First-principles data

| formula | case | method | remark | segregation energy from interstitial solution in bulk molybdenum to the energetically most favourable site (negative if bound) [eV] |
|---|---|---|---|---|
| bcc Mo bicrystal with O at its Σ3 (110) twist boundary | one impurity atom per 0.84 nm² | DFT (PBEsol) | the same calculation in r2SCAN missed its lab check | -1.41 |